Computed values

Task: estimate the r2SCAN on HSE06 geometries result for the F–H complex (F(O)–H(i)) in baddeleyite (zirconium dioxide) (charge +1, spin 1/2, on the O site with 3 Zr at a mean 2.09 Å, about C1 symmetry, nucleus: O with 4 Zr at 2.17 to 2.25 Å, 2.21 Å from the atom with the most spin) (remark: this charge is never the stable one).
Answer: quadrupolar coupling constant χ of oxygen-17 -0.81 MHz and atomic spin population (Voronoi partitioning) 0.039 electrons

Q: What does r2SCAN on HSE06 geometries give for a hafnium–oxygen divacancy (V(Hf)–V(O)) in monoclinic hafnia (P2_1/c) (charge -1, spin 1/2, on the O site with 3 Hf at a mean 2.08 Å, about C1 symmetry, nucleus: O with 2 Hf at 2.12 to 2.19 Å, with the most spin) (remark: this charge is never the stable one)?
A: The quadrupolar coupling constant χ of oxygen-17 is -14.3 MHz and the atomic spin population (Voronoi partitioning) is 0.834 electrons.

Task: estimate the r2SCAN on HSE06 geometries result for the Mg–vacancy complex (Mg(Si)–V(O)) in low quartz (silicon dioxide) (charge +1, spin 1/2, about C1 symmetry, nucleus: O with 2 Si at 1.59 to 1.61 Å, 2.56 Å from the atom with the most spin) (remark: HSE06, which gave the structure, may spread the hole too far).
Answer: quadrupolar coupling constant χ of oxygen-17 -4.66 MHz and atomic spin population (Voronoi partitioning) 0.039 electrons

Q: What does r2SCAN on HSE06 geometries give for interstitial N in alpha-Al2O3 (R-3c) (charge +1, spin 1, about C1 symmetry, nucleus: O with 1 N at 1.26 Å and 2 Al at 1.86 to 2.16 Å, 1.26 Å from the atom with the most spin) (remark: a lower, rearranged state exists; the ground state is unsure)?
A: The quadrupolar coupling constant χ of oxygen-17 is -6.62 MHz and the atomic spin population (Voronoi partitioning) is 0.542 electrons.

Q: What does r2SCAN on HSE06 geometries give for H at an interstitial site in ordered Hf0.5Zr0.5O2 (Pc) (polar orthorhombic phase, Hf and Zr in alternate (001) planes, charge 0, spin 1/2, about C1 symmetry, nucleus: O with 1 H at 1.01 Å, 2 Hf at 2.14 to 2.31 Å and 1 Zr at 2.27 Å, 3.39 Å from the atom with the most spin) (remark: this charge is never the stable one)?
A: The quadrupolar coupling constant χ of oxygen-17 is -5.97 MHz and the atomic spin population (Voronoi partitioning) is 0.069 electrons.